First-principles data

TaWS2Te2 [No. 8], 2D sheet, 1L nanosheet
functional: r2SCAN+rVV10
remark: doubtful
E_vac − E_F: 5.68 eV

InAl6 [No. 12], (100) face, 14.2-Å-thick slab
functional: DFT (PBE)
E_vac − E_F: 3.80 eV

alpha-AgGaO2, (10-10) face, 5.2-Å-thick slab
functional: r2SCAN meta-GGA
remark: doubtful
E_vac − E_F: 5.41 eV

hexagonal TaSi2, (0001) face, 8.7-Å-thick slab
functional: DFT (PBE)
E_vac − E_F: 4.34 eV
experimental value: TaSi2 (P6222): work function 4.71 eV (298 K)

Sc4AlN5 [C2/m], (100) surface, 9.1 Å film
functional: DFT-LDA
E_vac − E_F: 3.55 eV

L12 Ag3In, (111) face, 4.9-Å-thick slab
functional: PBE+D3(BJ)
E_vac − E_F: 4.20 eV

GaAl [No. 166], (10-10) face, 10.1-Å-thick slab
functional: optB86b-vdW
E_vac − E_F: 4.23 eV

L10 NiPt [P4/mmm], (110) surface, 7.7 Å film
functional: DFT (PBE)
E_vac − E_F: 5.25 eV

Ta3Br4Cl4, sheet
functional: DFT (PBEsol)
remark: doubtful
E_vac − E_F: 4.07 eV

B2 WMo [No. 221], (110) face, 13.3-Å-thick slab
functional: r2SCAN meta-GGA
E_vac − E_F: 4.67 eV

Nb [Im-3m], (001) surface, 14.7 Å film
functional: r2SCAN+SOC
E_vac − E_F: 3.54 eV
experimental value: work function 4.02 eV (bcc, single crystal, (001) face)

GaSn [No. 194], (10-10) face, 11.5-Å-thick slab
functional: DFT (PBE)
E_vac − E_F: 3.94 eV

MgZn2-type CaLi2, (10-10) face, 10.6-Å-thick slab
functional: vdW-DF-cx
E_vac − E_F: 1.85 eV

GaVC2 [No. 156], (11-20) face, 8.4-Å-thick slab
functional: revPBE
E_vac − E_F: 3.95 eV

Au5CuSn6 [No. 164], (10-10) face, 11.2-Å-thick slab
functional: DFT (PBEsol)
E_vac − E_F: 4.39 eV

MoNbS4, 2D sheet
functional: DFT-LDA
E_vac − E_F: 6.28 eV